Calculated properties

According to SOGGA, the (100) facet of Zn5Au2Ir (I4/mmm) (4.0 Å slab) has a density of states within about 0.2 eV of the Fermi energy of 0.331 states/eV per atom.